Simulation summary

formula	symmetry	theory	result
NbKO₂	P6₃/mmc, #194	r2SCAN	me* 0.73 mₑ
Th₂SiAs	P4/mmm, #123	r2SCAN	D_calc 8.56 g/cm3; E_hull (compound itself excluded from the hull) -10 meV/atom; E_coh 6.05 eV per atom; density of states at the Fermi level 0.43 per eV per atom